Calculated properties

PtSnS4 (C2/m), 600 K by r²SCAN+rVV10 => κ_ph 13 W/(m K), κ_L (isotopically pure) 13 W/(m K), phonon thermal conductivity κ_ph in grains of size 100 nm 7.6 W/(m K), lattice contribution to the thermal diffusivity 6.7 mm²/s, heat capacity at constant volume (C_v) 1.92 MJ/(m³ K), anharmonic linewidth/frequency (heat-capacity-weighted, %) 1.5
NiCoF4 (Cmmm), 300 K by r²SCAN+U => lattice contribution to the thermal conductivity parallel to a 11 W/(m K), κ_L along b 9.5 W/(m K), κ_ph ∥ c 18 W/(m K)
HgGa4As4Se (R3m), 600 K by r²SCAN+rVV10 => κ_ph 1.8 W/(m K), κ_L (isotopically pure) 1.8 W/(m K), phonon thermal conductivity κ_ph in grains of size 100 nm 1.6 W/(m K), lattice contribution to the thermal diffusivity 1.0 mm²/s, heat capacity at constant volume (C_v) 1.73 MJ/(m³ K), anharmonic linewidth/frequency (heat-capacity-weighted, %) 7.4
BaSr3S4 (P4/mmm), 300 K by r²SCAN+rVV10 => κ_ph 6.7 W/(m K), κ_L (isotopically pure) 6.8 W/(m K), phonon thermal conductivity κ_ph in grains of size 100 nm 3.8 W/(m K), lattice contribution to the thermal diffusivity 4.9 mm²/s, heat capacity at constant volume (C_v) 1.37 MJ/(m³ K), anharmonic linewidth/frequency (heat-capacity-weighted, %) 1.7